DFT results

Q: What does HSE06 hybrid DFT give for an O vacancy with added 2 H near the interface of amorphous Al2O3 on β-Ga2O3(-201) (3.1 Å into the amorphous Al2O3 from interface 1) (remark: one site in one model; a lower structure may be missing; the passivant doesn't stay bonded at the defect; its depth differs with its charge; not checked against measurements)?
A: The binding energy (positive if bound) relative to 2 separate atoms of interstitial H 5.3 Å into the amorphous Al2O3 (Fermi level at the VBM of β-Ga2O3) is -1.83 eV and the binding energy (positive if bound) relative to 2 separate atoms of interstitial H 5.3 Å into the amorphous Al2O3 (Fermi level at mid-gap of β-Ga2O3) is -1.83 eV.